First-principles data

Compound & Method & Remark & Result \\
\hline
glassy hafnium lanthanum oxynitride (La/(Hf+La) = 0.15, N/(N+O) = 0.19) & r²SCAN+rVV10 & a learned potential made the glass & mass per unit volume 8.943 g cm⁻³; Young's modulus E 130 GPa; average cation CN 6.18; average bond length 2.184 angstrom; formation energy -3.32 eV per atom \\
glassy In0.57Ge0.26Sn0.17O1.72 & DFT-r2SCAN & a learned potential made the glass & dielectric constant κ (static) 13.6 \\
glassy As0.4Se0.29Sb0.18S0.13 & DFT-r2SCAN & a learned potential made the glass & dielectric constant κ (static) 21.5 \\
glassy Sn0.65W0.2Ga0.15O2.12 & DFT-r2SCAN & a learned potential made the glass & dielectric constant κ (static) 13.7 \\
glassy Hf0.64Mg0.19Nb0.1Al0.07O1.82 & DFT-r2SCAN & a learned potential made the glass & dielectric constant κ (static) 18.8 \\
amorphous Al50Ta31Y19 oxide & r²SCAN+rVV10 & a learned potential made the glass & mass per unit volume 5.535 g cm⁻³; Young's modulus E 121 GPa; average cation CN 5.34; average bond length 1.988 angstrom; formation energy -3.28 eV per atom \\
glassy Ta0.62Sr0.38O1.93 & r²SCAN+rVV10 & a learned potential made the glass & mass per unit volume 6.803 g cm⁻³; Young's modulus E 77.0 GPa; average cation CN 6.32; average bond length 2.244 angstrom; formation energy -3.21 eV per atom \\
glassy W0.56N0.39Pd0.05 & DFT-r2SCAN & a learned potential made the glass & mass per unit volume 14.55 g cm⁻³; formation energy 0.00135 eV per atom \\
amorphous In73Hf27 oxide & r²SCAN with HSE06's shift & a learned potential made the glass & refractive index at 633 nm 2.104 \\
glassy silicon boron oxynitride (B/(Si+B) = 0.11, N/(N+O) = 0.1) & r²SCAN with HSE06's shift & a learned potential made the glass & calculated Tauc gap 7.17 eV; refractive index at 633 nm 1.522 \\
glassy Se0.49Ge0.28Si0.23 & r²SCAN with HSE06's shift & a learned potential made the glass & refractive index at 1550 nm 2.898 \\
glassy As0.36Se0.33Ge0.31 & r²SCAN with HSE06's shift & a learned potential made the glass & refractive index at 1550 nm 3.580 \\
glassy Si0.5La0.29Ti0.21O1.86 & r²SCAN+rVV10 & a learned potential made the glass & mass per unit volume 3.996 g cm⁻³; Young's modulus E 81.5 GPa; average cation CN 5.24; average bond length 2.055 angstrom; formation energy -3.30 eV per atom \\
glassy silicon boron oxynitride (B/(Si+B) = 0.12, N/(N+O) = 0.55) & DFT-r2SCAN & a learned potential made the glass & dielectric constant κ (static) 6.37 \\
glassy silicon magnesium oxynitride (Mg/(Si+Mg) = 0.16, N/(N+O) = 0.49) & DFT-r2SCAN & a learned potential made the glass & dielectric constant κ (static) 7.32 \\
amorphous Si72Ca17Mg11 oxynitride with 59% N & DFT-r2SCAN & a learned potential made the glass & dielectric constant κ (static) 9.10 \\
glassy Al0.57Mg0.33La0.1O1.33 & r²SCAN with HSE06's shift & a learned potential made the glass & refractive index at 633 nm 1.735 \\
amorphous Hf47Zr42Ti11 oxide & r²SCAN with HSE06's shift & a learned potential made the glass & calculated Tauc gap 4.40 eV; refractive index at 633 nm 2.199 \\
glassy As0.31Se0.31Ge0.26Ga0.12 & r²SCAN with HSE06's shift & a learned potential made the glass & refractive index at 1550 nm 3.479 \\
glassy hafnium lanthanum oxynitride (La/(Hf+La) = 0.39, N/(N+O) = 0.39) & DFT-r2SCAN & a learned potential made the glass & dielectric constant κ (static) 24.9 \\
glassy La0.83Si0.12Al0.05O1.56 & r²SCAN with HSE06's shift & a learned potential made the glass & calculated Tauc gap 5.14 eV; refractive index at 633 nm 2.009 \\
glassy Zr0.62La0.2Ta0.09Y0.09O1.9 & DFT-r2SCAN & a learned potential made the glass & dielectric constant κ (static) 23.9 \\
glassy Te0.43Si0.38In0.19 & r²SCAN with HSE06's shift & a learned potential made the glass & refractive index at 1550 nm 4.082 \\
glassy Se0.8S0.15As0.05 & r²SCAN+rVV10 & a learned potential made the glass & mass per unit volume 3.925 g cm⁻³; Young's modulus E 11.4 GPa; average number of nearest neighbors per atom 2.05; average bond length 2.325 angstrom; formation energy 0.0884 eV per atom \\
glassy Ge0.5Se0.44Sb0.06 & DFT-r2SCAN & a learned potential made the glass & dielectric constant κ (static) 22.2 \\
amorphous La45Ge23Nb20Ti12 oxide & r²SCAN+rVV10 & a learned potential made the glass & mass per unit volume 5.323 g cm⁻³; Young's modulus E 78.1 GPa; average cation CN 6.06; average bond length 2.227 angstrom; formation energy -3.10 eV per atom \\
glassy Ta0.79Si0.16Nb0.05O2.42 & r²SCAN with HSE06's shift & a learned potential made the glass & calculated Tauc gap 4.58 eV; refractive index at 633 nm 2.000 \\
glassy Si-C (27 at.% C, balance Si, mass density 2.199 g cm⁻³) & r²SCAN+rVV10 & a learned potential made the glass & Young's modulus E 121 GPa; average bond length 2.144 angstrom; formation energy 0.332 eV per atom; P -5.4 GPa \\
glassy In0.56Ga0.29W0.15O1.72 & r²SCAN with HSE06's shift & a learned potential made the glass & calculated Tauc gap 3.35 eV; refractive index at 633 nm 2.036 \\
glassy Al0.67Si0.33O1.67 & r²SCAN+rVV10 & a learned potential made the glass & mass per unit volume 2.842 g cm⁻³; Young's modulus E 114 GPa; average cation CN 4.28; average bond length 1.747 angstrom; formation energy -3.10 eV per atom \\
glassy Te0.46As0.3Ge0.24 & r²SCAN with HSE06's shift & a learned potential made the glass; this method failed a lab check: Tauc gap, between like materials & calculated Tauc gap 0.688 eV \\
amorphous Al50Mg40Si10 oxide & DFT-r2SCAN & a learned potential made the glass & dielectric constant κ (static) 8.38 \\